compound, symmetry, case, measured, method, remark, result
CdFe4P4S, "I4/mmm, tetragonal", -, -, DFT-PBE, -, density of states within about 0.2 eV of the Fermi level 0.677 states/eV per atom; spin polarisation near the Fermi level -11.82 %; largest spin moment on one atom 0.912 μB
CoSnH3, Cmcm, -1.5% uniaxial strain along [001], -, DFT-PBE, -, density of states within about 0.2 eV of the Fermi level 0.396 states/eV per atom
Co2ZnAs, Fm-3m, -, -, DFT-PBEsol, -, density of states within about 0.2 eV of the Fermi level 0.468 states/eV per atom; mean Fermi velocity 4.153 10⁵ m/s; spin polarisation near the Fermi level 25.60 %; largest spin moment on one atom 0.670 μB
HfN2V, "P-6m2, hexagonal", -, -, DFT-PBE, -, density of states within about 0.2 eV of the Fermi level 0.502 states/eV per atom; mean Fermi velocity 2.918 10⁵ m/s
ilmenite FeO3Ti, "R-3, rhombohedral", "(0001) biaxial strain, ε = +3%", "unstrained FeO3Ti (ilmenite, R-3): ordered moment 4 μB (for Fe)", optB88-vdW, -, density of states within about 0.2 eV of the Fermi level 0.429 states/eV per atom; spin polarisation near the Fermi level -100 %; largest spin moment on one atom 3.579 μB
CuPt-ordered In2AsSb, R3m, -, -, DFT (LDA), doubtful, density of states within about 0.2 eV of the Fermi level 0.033 states/eV per atom
Si6Ta2Zr, "C222, orthorhombic", "(010) biaxial strain, ε_∥ = -2.4%, ε_⊥ = 0", -, DFT-PBE, -, "density of states within about 0.2 eV of the Fermi level 0.213 states/eV per atom; energy relative to the unstrained cell 26.75 meV/atom; mean in-plane stress, positive in tension -12.28 GPa"
TaNb3AsP3, Pmm2, "+1.5% uniaxial strain along [100], other dimensions held", -, RPBE, doubtful, density of states within about 0.2 eV of the Fermi level 0.114 states/eV per atom
BaBi2HgSr, "P3m1, trigonal", -, -, LAK, doubtful, density of states within about 0.2 eV of the Fermi level 0.108 states/eV per atom
AlP, Fm-3m, on the lattice of AlAs, -, DFT (LDA), -, density of states within about 0.2 eV of the Fermi level 0.405 states/eV per atom; mean Fermi velocity 6.339 10⁵ m/s
AlAsInN, "Pmm2, orthorhombic", "(001) biaxial strain, ε = +1.5%", -, DFT-PBE, "doubtful: the k-mesh, or the interpolation on it, may be too coarse", density of states within about 0.2 eV of the Fermi level 0.269 states/eV per atom
ordered Sn0.5Ge0.5Pb3, "P-42m, tetragonal", "(001) biaxial strain, ε = +1.5%", -, TPSS, -, density of states within about 0.2 eV of the Fermi level 0.251 states/eV per atom
CoCuPt2, "P2/m, monoclinic", -, -, DFT-PBE, -, density of states within about 0.2 eV of the Fermi level 1.155 states/eV per atom; mean Fermi velocity 2.958 10⁵ m/s; spin polarisation near the Fermi level -66.11 %; largest spin moment on one atom 1.884 μB
Co3Fe2Ni3, "Pmmm, orthorhombic", -, -, DFT (LDA), -, density of states within about 0.2 eV of the Fermi level 0.921 states/eV per atom; spin polarisation near the Fermi level -51.82 %; largest spin moment on one atom 2.618 μB
ordered Hf0.5Zr0.5N, "C2/m, monoclinic", "+3% strain along the [001] axis, no transverse cell relaxation", -, DFT-PBE, -, "density of states within about 0.2 eV of the Fermi level 0.254 states/eV per atom; energy relative to the unstrained cell 15.45 meV/atom; uniaxial stress, positive in tension 13.36 GPa"
HgSe (mercury selenide), "Cmcm, orthorhombic", -, -, WC, -, density of states within about 0.2 eV of the Fermi level 0.491 states/eV per atom; mean Fermi velocity 5.733 10⁵ m/s
Se4SnTa, -, free-standing 2D crystal, -, LDA (VWN), -, density of states within about 0.2 eV of the Fermi level 0.452 states/eV per atom
AgCuAl4, Cmmm, -, -, DFT-r2SCAN, -, density of states within about 0.2 eV of the Fermi level 0.269 states/eV per atom
Hf3NbN4, R-3m, -2% biaxial strain in the (0001) plane, -, WC, doubtful, density of states within about 0.2 eV of the Fermi level 0.353 states/eV per atom
Hf2MoTi2N5, Imm2, on the lattice of Hf2ZrTi2N5, -, DFT-r2SCAN, -, density of states within about 0.2 eV of the Fermi level 0.526 states/eV per atom
CNTi3, "R-3, rhombohedral", same cell size and shape as Zr3CN, -, DFT-PBE, -, density of states within about 0.2 eV of the Fermi level 0.850 states/eV per atom
Ga2Hg2Mn, "Fmmm, orthorhombic", same cell size and shape as MnHg2Sn2, -, vdW-DF-C09, -, density of states within about 0.2 eV of the Fermi level 0.479 states/eV per atom; spin polarisation near the Fermi level -52.81 %; largest spin moment on one atom 1.789 μB
Cu3PtSn4, "P2/m, monoclinic", "(010) biaxial strain, ε = -1%", -, r2SCAN+SOC, doubtful, density of states within about 0.2 eV of the Fermi level 0.327 states/eV per atom
La2In, P63/mmc, on the lattice of Gd2In, -, DFT-PBEsol, -, density of states within about 0.2 eV of the Fermi level 1.293 states/eV per atom